Calculated properties

| compound | space group | method | mean spacing of neighbouring layers [Å] |
|---|---|---|---|
| SnPt₂S₃Se₃ | Cm, #8 | PBE+D3(BJ) | 5.246 |
| HfNbS₄ | P2/m, #10 | PBE+D3(BJ) | 5.722 |
| NbMoSe₄ | Cm, #8 | PBE+D3(BJ) | 6.156 |
| Sb4Se3Te3 | C2/m | rev-vdW-DF2 | 9.841 |
| MoReS₄ | C2/m, #12 | PBE+D3(BJ) | 6.025 |
| Li₂Mo₆P₃Cl₃ | Pm, #6 | PBE+D3(BJ) | 6.919 |
| WMoO4 | Cm | PBE+D3(BJ) | 4.982 |
| Sn₄S₅Se₃ | Pm, #6 | PBE+D3(BJ) | 5.888 |
| Bi4S3Te3 | Cm | PBE+D3(BJ) | 9.601 |
| SnGeSb₄Te₈ | P2/m, #10 | rev-vdW-DF2 | 13.73 |
| AuTlI₄ | P2₁/c, #14 | rev-vdW-DF2 | 5.950 |
| W₂SeTe₃ | C2/m, #12 | rev-vdW-DF2 | 6.989 |
| Sn₃GeSe₈ | P2/m, #10 | r2SCAN+D3(BJ) | 6.203 |
| In₂SeS | Cm, #8 | PBE+D3(BJ) | 8.163 |
| In₂GaAlSe₆ | Cm, #8 | PBE+D3(BJ) | 5.678 |
| MoO₃-II | - | rev-vdW-DF2 | 7.067 |